| compound | space group | system | method | remark | result |
|---|---|---|---|---|---|
| BaAg$_2$Se$_2$ | #139 | - | HSE06 | - | calculated E$_g$^dir 1.535 eV |
| Ra$_2$SrS$_3$ | #71 | - | HSE06 | - | calculated band-gap energy 3.22 eV |
| SrNi2Si2N | I4/mmm | +3% uniaxial strain along [100] | HSE06 | without LO-TO splitting | top zone-centre optical mode 954 cm^-1 |
| Y$_3$Ag$_2$AuCu$_3$In$_3$ | #44 | - | r²SCAN+D3(BJ)-ATM+SOC | - | average DOS within approximately ±0.4 eV of the Fermi level 0.345 states/eV per atom; excess enthalpy over a mechanical mixture of F-43m YAgCuIn and F-43m YAuCuIn -0.347 meV/atom |
| AlScIn2N4 | P2/m | - | PBEsol | - | CBM effective mass 0.16 m₀ |
| As4SO3 | P1 | - | rVV10 | doubtful: the gap is so narrow that the bands may be inverted | CBM effective mass 0.67 m₀ |
| Co3Si | P63/mmc | +2.4% uniaxial strain along [0001] | GFN1-xTB (tight binding) | - | lowest optical-branch frequency at the BZ center (negative for an imaginary mode) 117.3 cm^-1 |
| Ca$_2$BiBr | #166 | -1% uniaxial strain parallel to [0001] | r²SCAN | - | energy relative to the unstrained structure 0.291 meV/atom; stress along the uniaxial loading direction (positive for tension) -0.280 GPa |
| Y$_4$CuZn$_2$Al | #166 | - | PBEsol | - | incompressibility 69 GPa |
| Cu3Ga3SiSe8 | P-4 | - | PBEsol | - | lowest optical-branch frequency at the BZ center (negative for an imaginary mode) 58.21 cm^-1 |
| Hf$_2$Ti$_2$SSe$_7$ | #156 | - | rVV10 | without LO-TO splitting | top zone-centre optical mode 303 cm^-1 |
| MgCu4S3Te2 | R3m | - | mTASK | - | average DOS within approximately ±0.2 eV of the Fermi level 0.702 states/eV per atom |